First-principles data

bare cubic TaN(100), distorted, surface Ta atom (bonded to 5 N, and to C of the adsorbate; 0.7 Å below the adsorbate-free surface's top heavy atom) beside reacted SiMe3(NHSiMe3) (split into C3H10NSi (on Ta) and C3H9Si (on Ta)), coverage 0.65 per nm² by r2SCAN+rVV10 (remark: the thin slab distorts; the surface is metastable, as it has a lower form; other products may be lower) -> smallest bond length d(Ta–N) 2.14 Å, maximum bond distance r_max(Ta–N) 2.32 Å, Ta(surface)-C(adsorbate) bond distance 2.86 Å